Calculated properties

Within r2SCAN+rVV10 with HSE06 band edges, Ta(110) on BaO(001) (rock salt type) is found to have an electron barrier of -0.35 eV.
W(110) on MgWO4(010) (wolframite structure) was studied in r2SCAN+rVV10 with HSE06 band edges, where its electron barrier equals 0.54 eV.
Within r2SCAN+rVV10 with HSE06 band edges, Pnma TiSi(001) on F-43m CdSe(110) (remark: this method failed a lab check: a barrier's change between two metals on one substrate) is found to have an electron barrier of -0.21 eV and a hole barrier of 1.60 eV.
BeCu on GaN(10-10) was studied in r2SCAN with HSE06 band edges (remark: this method failed its lab check), where its electron barrier equals 1.03 eV and its hole barrier equals 2.12 eV.